## Na2NpSnO6 in P21/c
r²SCAN+U results
n(Np 6d) per atom summed over filled states: 1.7
barycentre of the filled part of the Np 6d band referenced to the valence band edge Ev: -3.08 eV
n(Np 5f) per atom summed over filled states: 3.5
barycentre of the filled part of the Np 5f band referenced to the valence band edge Ev: -1.38 eV
n(Sn 5s) per atom summed over filled states: 0.7
barycentre of the filled part of the Sn 5s band referenced to the valence band edge Ev: -6.46 eV

## Zn6InGa2 in P4/mmm
r2SCAN meta-GGA results
n(Ga 4s) per atom summed over filled states: 1.4
occupied Ga 4s band center relative to the Fermi level: -6.31 eV
n(Ga 4p) per atom summed over filled states: 2.7
occupied Ga 4p band center relative to the Fermi level: -3.69 eV

## Hf3Co2Zn3 in P-62m
r2SCAN meta-GGA results
n(Hf 5d) per atom summed over filled states: 3.4
occupied Hf 5d band center relative to the Fermi level: -2.37 eV
n(Co 3d) per atom summed over filled states: 7.9
occupied Co 3d band center relative to the Fermi level: -2.10 eV
n(Zn 3d) per atom summed over filled states: 9.9
occupied Zn 3d band center relative to the Fermi level: -7.32 eV

## UBrCl2 in Cmcm
r²SCAN+rVV10 results
n(U 6d) per atom summed over filled states: 1.7
n(U 5f) per atom summed over filled states: 3.2
barycentre of the filled part of the U 5f band referenced to the valence band edge Ev: -0.18 eV
n(Br 4p) per atom summed over filled states: 5.3
barycentre of the filled part of the Br 4p band referenced to the valence band edge Ev: -3.75 eV
n(Cl 3p) per atom summed over filled states: 5.3